Crystal; Case; Functional; Remark; Shift on doping of the fourth-lowest level into which the conduction band edge splits (minority spin) [eV]; Spectral weight of the fourth-lowest level into which the conduction band edge splits (minority spin) [%]
2H-WSe2 (P63/mmc) with Tc on 4.17% of the W sites (6.7×10²⁰ cm⁻³); bulk layered crystal, periodic array of neutral dopants, at the undoped r2SCAN+rVV10 lattice, site symmetry mm2, no spin-orbit coupling; TASK on r2SCAN+rVV10 geometries; "not checked against measurements; another form is close in energy, and other methods may prefer it; the conduction band edge is ill-defined"; 0.115; 18